1. silicon (Si), defect pair of a Ga substitutional and an Au substitutional, charge -1, spin 1/2, about Cs symmetry, nucleus: Si with 4 Si at 2.32 to 2.36 Å, 4.69 Å from the atom with the most spin, mean of 2 alike: PBEsol on HSE06 geometries (remark: the isotropic part lacks core polarization) isotropic ²⁹Si hyperfine coupling a -13.9 MHz, axial ²⁹Si hyperfine coupling b (A∥ = a + 2b) -2.30 MHz
2. 3C-silicon carbide (F-43m, #216), Fe at the Si position, 3C polytype, charge -1, spin 5/2, about Td symmetry, nucleus: Si with 4 C at 1.85 to 1.89 Å, 3.08 Å from the atom with the most spin, mean of 12 alike: DFT-HSE06 (remark: the isotropic part lacks core polarization) isotropic ²⁹Si hyperfine coupling a -4.01 MHz, axial ²⁹Si hyperfine coupling b (A∥ = a + 2b) -0.58 MHz
3. Si2N2O (Cmc21), N on O's site next to N on O's site, charge +1, spin 1/2, about Cs symmetry, nucleus: Si with 4 N at 1.69 to 1.84 Å, 2.7 Å from the atom with the most spin, mean of 2 alike: DD-PBE0 on HSE06 geometries (remark: the isotropic part lacks core polarization) isotropic ²⁹Si hyperfine coupling a 13.5 MHz, axial ²⁹Si hyperfine coupling b (A∥ = a + 2b) -0.84 MHz
4. α-quartz SiO2 (P3221), Te on O's site, charge +1, spin 1/2, about C1 symmetry, nucleus: Si with 3 O at 1.59 to 1.60 Å and 1 Te at 2.47 Å, 2.47 Å from the atom with the most spin, mean of 2 alike: r2SCAN on HSE06 geometries (remark: the isotropic part lacks core polarization) isotropic ²⁹Si hyperfine coupling a 25.9 MHz, axial ²⁹Si hyperfine coupling b (A∥ = a + 2b) 1.21 MHz
5. β-silicon nitride (P63/m, #176), defect pair of a Si antisite on the N site and C at the N position, charge +1, spin 1/2, on the N site with 3 Si at a mean 1.73 Å and the N site with 3 Si at a mean 1.73 Å, about C1 symmetry, nucleus: Si with 3 N at 1.73 to 1.76 Å and 1 C at 1.86 Å, 2.88 Å from the atom with the most spin: PBEsol on HSE06 geometries (remark: this charge is never the stable one; the isotropic part lacks core polarization) isotropic ²⁹Si hyperfine coupling a -24.6 MHz, axial ²⁹Si hyperfine coupling b (A∥ = a + 2b) -1.46 MHz
6. zinc blende Si0.5Ge0.5, defect pair of Ga at the Si position and Ga at the Si position, an ordered alloy, charge -1, spin 1/2, about C2v symmetry, nucleus: Si with 4 Ge at 2.39 to 2.41 Å, 6.1 Å from the atom with the most spin, mean of 4 alike: r2SCAN on HSE06 geometries (remark: the cell is far too small for this state; the isotropic part lacks core polarization) isotropic ²⁹Si hyperfine coupling a -2.56 MHz, axial ²⁹Si hyperfine coupling b (A∥ = a + 2b) -1.50 MHz
7. hafnon (hafnium silicate), defect pair of a H interstitial defect and Ti at the Hf position, charge 0, spin 1/2, about C1 symmetry, nucleus: Si with 4 O at 1.60 to 1.69 Å, 3.86 Å from the atom with the most spin: PBEsol on HSE06 geometries (remark: the isotropic part lacks core polarization) isotropic ²⁹Si hyperfine coupling a -2.75 MHz, axial ²⁹Si hyperfine coupling b (A∥ = a + 2b) -0.37 MHz
8. ZrSiO4 (I41/amd), Y on Zr's site, charge +1, spin 1, about C1 symmetry, nucleus: Si with 4 O at 1.60 to 1.66 Å, 3.54 Å from the atom with the most spin: DD-PBE0 on HSE06 geometries (remark: the isotropic part lacks core polarization) isotropic ²⁹Si hyperfine coupling a 11.7 MHz, axial ²⁹Si hyperfine coupling b (A∥ = a + 2b) -0.52 MHz